Computed values

Calculations on an In atom (bonded to 6 O; 3.55 Å from the defect) at an O vacancy (charge 0; the missing O was bonded to 2 In and 2 Zn; nearest metals Zn at 1.8 Å, In at 1.9 Å, Zn at 2.2 Å, In at 2.5 Å and In at 2.9 Å) in non-crystalline In–Ga–Zn oxide with [In]:[Ga]:[Zn] = 2:1:2 with DFT-r2SCAN (remark: not checked against measurements; a learned potential made the glass; it may ionize in a larger cell; with the core hole its sign may differ) yield an In 1s binding energy shift without final-state effects, relative to the In average in the defect-free film of 0.18 eV and an initial-state chemical shift of the In 1s XPS binding energy from the same atom's defect-free value of 0.11 eV. Calculations on the gas-phase reaction W(OtBu)6 + NH3 → W(NH2)(OtBu)5 + tBuOH with PBE0-D3(BJ) yield an imaginary frequency of the transition state (absolute value) of 115 cm⁻¹, a breaking N-H bond length in the transition state of 1.101 angstrom, a breaking W-O bond length in the transition state of 2.461 angstrom, a length of the incipient O-H bond at the first-order saddle point of 1.361 angstrom and a length of the incipient W-N bond at the first-order saddle point of 2.214 angstrom. Calculations on the band of the N-H stretch of hydrogen-bonded NH bonded to two Si (the lower in wavenumber of 2 such; one mode per cell) at the reacting site after the step N-H* + SiH2I2 → N-SiH2I* + HI on β-Si3N4(0001) with 6.0 NH2 and 6.0 NH per nm² (1.5 nm² cell) with rev-vdW-DF2 (remark: not checked against measurements; the product may have lower forms) yield a per-cell infrared absorption intensity for light polarized normal to the surface of 84 km/mol. Calculations on a Si interstitial defect (Si_i) in zincblende zinc selenide with DFT-r2SCAN (remark: the guest may have taken a host atom's site) yield a Bader charge of the Si atom in charge state +4 of 2.16 e. With r²SCAN+rVV10//rev-vdW-DF2, we obtain for the surface reaction OOH_ads → OH_ads + O_ads on single-crystal Ir(111) (remark: the same calculation in rev-vdW-DF2 missed its lab check; no saddle was found on the path) an E_a along the proposed path (from the adsorbed reactant) of 0.00 eV. Calculations on LuNi2Si2 (lutetium nickel silicide) (No. 139) (cell and coordinates from the r²SCAN meta-GGA) with r²SCAN with spin–orbit coupling + Boltzmann transport with a constant mean free path (remark: not checked against measurements) yield a transverse Lorentz-force magnetoresistance Δρ/ρ (mean over three axes, B × MFP = 100 T nm) of 0.76 %, a transverse Lorentz-force magnetoresistance Δρ/ρ (mean over three axes, B × MFP = 1000 T nm) of 23 %, a relative resistivity change from orbital motion in a longitudinal magnetic field, averaged over three axes at Bℓ = 100 T nm of 0.38 % and a relative resistivity change from orbital motion in a longitudinal magnetic field, averaged over three axes at Bℓ = 1000 T nm of 11 %. With HSE06 ΔSCF, we obtain for an O atom (bonded to 2 Si at 1.62 to 1.73 Å with an angle of 126°; 2.3 Å from the defect's centre; 0.4 Å into the Si from the interface) at interstitial H (charge -1; 2.5 Å into the Si from the interface) in a stack of SiO2/Si(001) stack (structure 2) (remark: atoms' shifts narrowly missed their lab check; one small model of the interface) an O 1s BE shift vs. the same atom without the defect of -1.11 eV. Calculations on a hydroxyl's O at interstitial H (charge +1) in amorphous In-Zn oxide (In:Zn = 1:3) with HSE06 ΔSCF on r²SCAN geometries (remark: a learned potential made the glass; without the cell's charged background, about 0.2 eV higher per unit of positive charge; some sites include a lasting rearrangement of the glass) yield a mean O 1s core-level binding-energy shift over 15 sites (relative to the O mean in the defect-free film) of 1.44 eV, a ΔBE(O 1s) relative to the O mean in the defect-free film (min of 15 sites) of 0.78 eV, an O 1s core-level binding energy shift relative to the O average in the defect-free film (maximum over 15 sites) of 2.14 eV, a ΔE_B(O 1s) averaged over the 3 sites with a first coordination shell of 1 In and 2 Zn, measured from the mean O value in the film without defects of 1.61 eV and an avg. ΔBE(O 1s) (9 sites bonded to 3 Zn, vs. mean O BE of the defect-free film) of 1.53 eV. With HSE06-D3(BJ)//r²SCAN+rVV10, we obtain for the reaction O-H* + Ru(EtCp)2 → O-Ru(EtCp)* + EtCpH (Ru(EtCp)2 = bis(ethylcyclopentadienyl)ruthenium) at a full inhibitor layer of bis(dimethylamino)dimethylsilane (bound by SiMe2(NMe2)2 + H* → SiC4H12N* + C2H7N; 2.1 per nm²) on amorphous SiO2 with 4.1 OH per nm² (1.45 nm² cell) (remark: not checked against measurements; one patch of a glass that a learned potential made; the slab has a lower form) a transition-state energy referenced to the reactants at infinite separation of 2.59 eV, a barrier height measured from the adsorbed state of 3.45 eV, a reaction energy to the adsorbed products, relative to the separated reactants of 1.98 eV and an energy of the separated products relative to the separated reactants of 2.35 eV. With DFT-r2SCAN, we obtain for polar orthorhombic (Pca21) ZrO2 with Mg on 3.12% of the cation sites and compensating vacancies on 1.56% of the O sites (biaxially strained (+2%) (111) film, single Zr31MgO63 SQS, coherent polarization reversal by exchange of the polar and nonpolar spacer layers) (remark: the same calculation in r2SCAN+rVV10 missed its lab check; real films switch at far lower fields) a forward intrinsic coercive field (maximum-slope estimate from the switching path) of 6.7 MV/cm and an intrinsic E_c from the steepest slope of the path (backward) of 4.9 MV/cm. With r²SCAN+rVV10, we obtain for the etch step (*Si)Si(OH)3 → *Si(OH) + Si(OH)2(g) (Si(OH)2 leaving) on H-covered Si(111) with one adatom bound to each topmost Si (1.15 nm² supercell) (remark: the saddle covers only part of the step) an outward dipole moment of the cell at the TS relative to the unreacted surface of 0.15 e Å and a transition-state Hirshfeld charge of the reacting oxygen atom of -0.19 e. With r²SCAN+rVV10, we obtain for a slab model of the monoclinic Hf0.5Zr0.5O2 (011) surface (P21/c, free-standing, 8 cation layers) (Hf/Zr alternating plane by plane, 2×1 in-plane cell, unpassivated) (remark: not checked against measurements) an effective coordination number in cation layer 1 from the surface, averaged over both faces of 5.25, an effective coordination number in cation layer 2 from the surface, averaged over both faces of 6.45, an effective coordination number in cation layer 3 from the surface, averaged over both faces of 6.8 and an effective coordination number in cation layer 4 from the surface, averaged over both faces of 6.8. With DFT-PBEsol, we obtain for La/Nb co-substituted Pca2₁ HfO2 (La on 3.12% of cation sites, Nb on 3.12% of cation sites) (σ = 0, Hf30LaNbO64 SQS (one configuration), monodomain, direction 1 = longest axis, direction 3 = +P defined from the fluorite structure) (remark: not checked against measurements) a stiffness coefficient C11 of 368 GPa, a stiffness coefficient C22 of 389 GPa, a stiffness coefficient C33 of 374 GPa, a stiffness coefficient C23 of 131 GPa, a stiffness coefficient C13 of 113 GPa and a stiffness coefficient C12 of 147 GPa. With r²SCAN+rVV10, we obtain for polar orthorhombic (Pca21) HfO2 with Sr on 3.12% of the cation sites and compensating vacancies on 1.56% of the O sites (Hf31SrO63 SQS supercell, one configuration, matched to the polar phase's (111) plane at +1% biaxial strain, own lowest-energy orientation) an ECN(Sr) of 6.3, a d_mean(Sr), bond length of 2.442 angstrom, an ECN(Hf) of 6.6, a d_mean(Hf), bond length of 2.133 angstrom, an ECN(O) of 3.3 and a d_mean(O), bond length of 2.135 angstrom. With RPBE//rev-vdW-DF2, we obtain for the reaction AlH(acac)* → Al(acac)* + H* on Al/Ni-terminated NiAl(110) (acac: acetylacetonate) a forward activation barrier from the adsorbed reactant of 0.14 eV. Calculations on a shorted capacitor of polar (Pca21) Hf0.5Zr0.5O2 (001) between W(110) electrodes (6 cation planes thick, ordered alloy, bcc W strained to fit the film, abrupt single-domain model, polarization counted from cubic fluorite) with r²SCAN+rVV10 (remark: the same calculation in HSE06 missed its lab check; the film is so thin that its interfaces distort its middle) yield an electron injection barrier at the electrode from which the polarization points away of 1.60 eV, an E_C − E_F at the interface that the polarisation points towards of 1.84 eV, a hole Schottky barrier height with polarization pointing away from the interface of 3.05 eV and a p-type SBH (polarization into the interface) of 2.81 eV.